r²SCAN+rVV10, harmonic predicts that Tm2Te3 (thulium sesquitelluride) (space group No. 70) has an RMS displacement of Te along one axis at 298 K (r2SCAN+rVV10) of 0.1 Å.